Calculated properties

PBEsol predicts that the (110) surface plane of CsCl-type RuTi (12.9 Å thick) has a calculated bandgap energy of 0.00 eV. Experimentally, bulk RuTi (B2, Pm-3m) has a band gap of 0 eV (a metal, no gap).